We ran r2SCAN on a V_In⁰ center in tetragonal MgInAl in I4mm, no. 107 (periodic cell with 27 atoms) and found that its mean outward relaxation of the nearest neighbours around the defect is -0.065 angstrom and its maximum host-atom displacement is 0.188 angstrom.
We ran r2SCAN on a neutral Ca-on-Au antisite in BaCaAu2 in Fm-3m (32-atom cell) and found that its mean outward relaxation of the nearest neighbours around the defect is 0.204 angstrom and its maximum host-atom displacement is 0.333 angstrom.
We ran r2SCAN on a V_Cs⁰ center in orthorhombic Cs₂MgPb in Cmcm, no. 63 (periodic cell with 32 atoms) and found that its mean outward relaxation of the nearest neighbours around the defect is -0.079 angstrom and its maximum host-atom displacement is 0.532 angstrom.
When a neutral Ga vacancy (site 3 of 3) in Ba2In3Ga4Sn in P-4m2 (30-atom cell) is calculated with r2SCAN, the mean outward relaxation of the nearest neighbours around the defect is -0.134 angstrom and the maximum host-atom displacement is 0.218 angstrom.
When a V_Ta⁰ center (site 1 of 2) in trigonal Ta₂NbWC₂ in P3m1, no. 156 (periodic cell with 24 atoms) is calculated with r2SCAN, the mean outward relaxation of the nearest neighbours around the defect is 0.059 angstrom and the maximum host-atom displacement is 0.084 angstrom.
When a neutral Mg vacancy in MgLa2YN in P4/mmm (30-atom cell) is calculated with r2SCAN, the mean outward relaxation of the nearest neighbours around the defect is -0.013 angstrom and the maximum host-atom displacement is 0.047 angstrom.
We ran PBEsol on a V_Co⁰ center (6-fold site) in cubic Ti₄Co₇Ge₆ in Im-3m, no. 229 (periodic cell with 34 atoms) and found that its mean outward relaxation of the nearest neighbours around the defect is -0.050 angstrom and its maximum host-atom displacement is 0.050 angstrom.
We ran r2SCAN on a V_Ba⁰ center (site 1 of 2) in trigonal Ba₃ZrTi₂O₉ in P-3m1, no. 164 (periodic cell with 30 atoms) and found that its mean outward relaxation of the nearest neighbours around the defect is 0.027 angstrom and its maximum host-atom displacement is 0.158 angstrom.
When a Rh_Zn⁰ center in rhombohedral MgHf₂Rh₄Zn in R-3m, no. 166 (periodic cell with 32 atoms) is calculated with r2SCAN, the mean outward relaxation of the nearest neighbours around the defect is 0.064 angstrom and the maximum host-atom displacement is 0.066 angstrom.
We ran r2SCAN on a neutral Ta vacancy (next to 4 Rh and 4 Ta) in Ta5Rh in Cmmm (36-atom cell) and found that its mean outward relaxation of the nearest neighbours around the defect is 0.004 angstrom and its maximum host-atom displacement is 0.074 angstrom.
When a neutral Cu vacancy in CaCu4In in F-43m (24-atom cell) is calculated with r2SCAN, the mean outward relaxation of the nearest neighbours around the defect is 0.028 angstrom and the maximum host-atom displacement is 0.081 angstrom.
When a V_O⁰ center (site 3 of 3) in rhombohedral Sr₃La₄O₉ in R3, no. 146 (periodic cell with 32 atoms) is calculated with r2SCAN, the mean outward relaxation of the nearest neighbours around the defect is 0.182 angstrom and the maximum host-atom displacement is 0.605 angstrom.
When a V_Al⁰ center (next to 8 Co) in tetragonal Co₂PtNi₂Al₅ in P4mm, no. 99 (periodic cell with 40 atoms) is calculated with r2SCAN, the mean outward relaxation of the nearest neighbours around the defect is -0.023 angstrom and the maximum host-atom displacement is 0.085 angstrom.
We ran r²SCAN+D3(BJ) on a V_Br⁰ center (2-fold site) in monoclinic tellurium tetrabromide (TeBr₄) in C2/c, no. 15 (periodic cell with 30 atoms) and found that its mean outward relaxation of the nearest neighbours around the defect is -0.104 angstrom and its maximum host-atom displacement is 0.224 angstrom.
When a V_Fr⁰ center in tetragonal Fr₂PtH₄ in I4/mmm, no. 139 (periodic cell with 28 atoms) is calculated with r2SCAN, the mean outward relaxation of the nearest neighbours around the defect is 0.126 angstrom and the maximum host-atom displacement is 0.315 angstrom.
When a neutral Ga vacancy (site 2 of 2) in GaAlSb2 in P-4m2 (48-atom cell) is calculated with r2SCAN, the mean outward relaxation of the nearest neighbours around the defect is -0.263 angstrom and the maximum host-atom displacement is 0.276 angstrom.